Calculated properties

Formula; Symmetry; Method; Formation energy [eV/atom]; expt.
Mg-Ta-Ir compound Mg2TaIr2; I4/mmm; r2SCAN; -0.54; -
orthorhombic CrB; -; r2SCAN; -0.42; formation enthalpy -75.4 kJ/mol (orthorhombic)
Hf-Cu-Sn compound Hf6CuSn2; P-62m; r2SCAN+rVV10; -0.34; -
keatite (SiO2); P4_32_12; PBEsol; -2.84; SiO2 (low-temperature quartz, P3121): formation enthalpy -911.5 kJ/mol (298 K)
barium europium iron oxide BaEuFe2O5; P4/mmm; r2SCAN; -2.42; -
hafnium tantalum carbide Hf2Ta2C3; R-3m; r2SCAN; -0.92; -
Ti-W compound TiW; Pm-3m; r2SCAN; 0.14; -
V2SiO4; Fd-3m; r2SCAN; -2.62; -
Ta6C2N; Pbcn; r2SCAN; -0.79; -
hafnium vanadium beryllium germanide Hf3V3BeGe2; P-62m; PBEsol; -0.47; -
Li4Re2O9; P-3c1; r2SCAN; -2.03; -
zinc indium tin nitride ZnIn2SnN4; Pmn2_1; r2SCAN; -0.09; -
Zn8TeSe2S5; P1; r2SCAN; -0.87; -
yttrium rhenium silicide YRe4Si2; P4_2/mnm; r2SCAN; -0.52; -
KY3ThCoNi2C9; Pc; r2SCAN; -0.24; -
DyNi4Si; Cmmm; r2SCAN; -0.61; -
Ta2SiC; P6_3/mmc; r2SCAN; -0.57; -
DyRu2SiC; Cmcm; r2SCAN; -0.71; -
MnFeB2; I41md; r2SCAN; -0.38; -
Al2Si8C9O; P3m1; r2SCAN+rVV10; -0.51; -
La2CBr; R-3m; r2SCAN+rVV10; -1.12; -
Hf3CN; R3m; r2SCAN+rVV10; -1.31; -
Hf-Hg-Pb compound Hf9HgPb2; P4/mmm; r2SCAN; -0.06; -
Ti2C; Fd-3m; r2SCAN; -0.75; -
rock-salt CdO; -; PBEsol; -1.07; formation enthalpy -1.33 eV/atom (monteponite, 298 K)
Zr2Ta2NbAl15; I4mm; r2SCAN; -0.42; -
Hf6CoSb2; P-62m; r2SCAN; -0.51; -
PbGe7O16; Cmmm; r2SCAN; -1.67; -
HfNF; I4_1md; r2SCAN; -2.59; -
tantalum vanadium carbide TaV5C4; C2/m; r2SCAN; -0.53; -
Hf6ZnAl; Fm-3m; r2SCAN; -0.17; -
Zn2SnGeN4; Pmn2_1; r2SCAN; -0.20; -